2H-MoSe2 (P63/mmc) substitutionally doped with technetium to 6.7×10²⁰ cm⁻³ (4.17% of the molybdenum sites), bulk layered crystal, periodic array of neutral dopants, at the undoped r2SCAN+rVV10 lattice, site symmetry mm2, no spin-orbit coupling / TASK on r2SCAN+rVV10 geometries (remark: not checked against measurements; another form is close in energy, and other methods may prefer it; the conduction band edge is ill-defined) / energy shift of the lowest minority-spin split CBM level relative to the undoped host -0.136 eV / spectral wt. (lowest CB-edge sublevel, minority spin) 26 % / shift due to doping of the second-lowest minority-spin level arising from the splitting of the conduction band minimum (CBM) -0.035 eV / spectral weight of the second-lowest-energy component of the split conduction band minimum in the minority-spin channel 24 % / minority-spin doping-induced shift of the third-lowest split conduction band edge level 0.057 eV / spectral weight of the third-lowest component of the split conduction band edge, spin minority 42 %
2H-WS2 (P63/mmc) substitutionally doped with osmium to 7.7×10²⁰ cm⁻³ (4.17% of the tungsten sites), bulk layered crystal, periodic array of neutral dopants, at the undoped r2SCAN+rVV10 lattice, site symmetry mm2, no spin-orbit coupling / LAK on r2SCAN+rVV10 geometries (remark: not checked against measurements) / ΔEC on doping, lowest sublevel of the split edge -0.243 eV / fraction of conduction-band-edge spectral weight in the lowest of the split levels 14 % / energy shift on doping of the second-lowest component of the split conduction band minimum -0.166 eV / spectral weight of the second-lowest level formed by splitting of the conduction band edge Ec 12 % / doping-induced shift of the third-lowest sublevel of the split conduction band edge -0.030 eV / weight of the third-lowest level split from the CBM 35 %
I-doped 2H-MoS2 (P63/mmc, 6.25% of S sites substituted, 2.3×10²¹ cm⁻³), bulk layered crystal, periodic array of neutral dopants, at the undoped r2SCAN+rVV10 lattice, no spin-orbit coupling / HSE06 on r2SCAN+rVV10 geometries (remark: not checked against measurements; the conduction band edge is ill-defined) / ΔEC on doping, lowest sublevel of the split edge -0.658 eV / fraction of conduction-band-edge spectral weight in the lowest of the split levels 24 % / energy shift on doping of the second-lowest component of the split conduction band minimum -0.174 eV / spectral weight of the second-lowest level formed by splitting of the conduction band edge Ec 53 %
4H polytype of SiC (P6₃mc) with beryllium substituted for 6.25% of its silicon atoms (3.0×10²¹ dopants per cm³), periodic array of neutral dopants, site beside 4 C (hexagonal), at the undoped r2SCAN lattice, site symmetry 3m, no spin-orbit coupling / HSE06 on r2SCAN geometries (remark: not checked against measurements; another form is close in energy, and other methods may prefer it; its carriers are neither clearly free nor bound) / ΔEC on doping, lowest sublevel of the split edge 0.145 eV / fraction of conduction-band-edge spectral weight in the lowest of the split levels 66 % / energy shift on doping of the second-lowest component of the split conduction band minimum 0.474 eV / spectral weight of the second-lowest level formed by splitting of the conduction band edge Ec 23 % / doping-induced shift of the third-lowest sublevel of the split conduction band edge 0.627 eV / weight of the third-lowest level split from the CBM 9 %
AlP (space group F-43m) doped with Te to 1.5×10²¹ cm⁻³ (6.25% substitution of P), periodic array of neutral dopants, at the undoped r2SCAN lattice, no spin-orbit coupling / HSE06 on r2SCAN geometries (remark: not checked against measurements) / ΔEC on doping, lowest sublevel of the split edge -0.470 eV / fraction of conduction-band-edge spectral weight in the lowest of the split levels 33 % / energy shift on doping of the second-lowest component of the split conduction band minimum 0.006 eV / spectral weight of the second-lowest level formed by splitting of the conduction band edge Ec 66 %
heavily doped InGaZnO4 (R3m) in which 1.4×10²¹ arsenic atoms per cm³ replace 11.1% of the gallium atoms, crystal with Ga and Zn in separate layers, periodic array of neutral dopants, at the undoped r2SCAN lattice, site symmetry m, no spin-orbit coupling / HSE06 on r2SCAN geometries (remark: not checked against measurements; another form is close in energy, and other methods may prefer it; the conduction band edge is ill-defined) / ΔEC on doping, lowest sublevel of the split edge -1.624 eV / fraction of conduction-band-edge spectral weight in the lowest of the split levels 34 % / energy shift on doping of the second-lowest component of the split conduction band minimum 0.551 eV / spectral weight of the second-lowest level formed by splitting of the conduction band edge Ec 65 %
anatase TiO2 (I41/amd) with W on 3.12% of the Ti sites (9.1×10²⁰ cm⁻³), periodic array of neutral dopants, at the undoped r2SCAN lattice, no spin-orbit coupling / TASK on r2SCAN geometries (remark: not checked against measurements) / doping-induced conduction band edge shift ΔEc for the lowest split level (majority spin) -0.020 eV / lowest majority-spin CBM sublevel spectral weight 91 % / majority-spin energy shift due to doping of the second-lowest-lying level of the split conduction band bottom 0.270 eV / share of spectral weight in the second-lowest sublevel of the split CBM, majority spin 7 %
aluminum-doped diamond (Fd-3m, 1.56% of C sites substituted, 2.8×10²¹ cm⁻³), periodic array of neutral dopants, at the undoped r2SCAN lattice, no spin-orbit coupling / TASK on r2SCAN geometries (remark: not checked against measurements; its carriers are neither clearly free nor bound) / ΔEC on doping, lowest sublevel of the split edge 0.046 eV / fraction of conduction-band-edge spectral weight in the lowest of the split levels 47 % / energy shift on doping of the second-lowest component of the split conduction band minimum 0.145 eV / spectral weight of the second-lowest level formed by splitting of the conduction band edge Ec 45 %